First-principles data

Compound; Case; Theory; Remark; Segregation energy from a substitutional site in bulk RuAl (negative if bound) [eV]
Ti→Ru substitution (Ti in place of Ru) at the Σ3 (112)[11̄0] symmetric tilt GB in CsCl-structure RuAl; Ru-site substitution, d = 1.3 Å from the GB plane, GB area per solute 0.87 nm²; r²SCAN; "not checked against measurements; the host has moments that may be an artifact"; -0.82